DFT results

Q: What does RPBE at r2SCAN's lattice give for O on N's site next to Sc on Al's site in wurtzite AlN (P63mc) (charge -1, Cs symmetry)?
A: The mean separation of the defect's oxygen atom from 2 neighbouring aluminum atoms is 1.782 angstrom.